First-principles data

Si(001)-(2×1):H, reaction GeH3SiH3(g) + H* → SiH3* + GeH4(g) (exchange with a surface group; the molecule's Si atom gives one of its own H atoms to the leaving group, and takes the surface's) at a surface Si atom, 2.36 nm² supercell by r2SCAN+rVV10 -> length of the new Si-Si bond in the product 2.33 Å, final-state Si–H bond length (new bond) 1.49 Å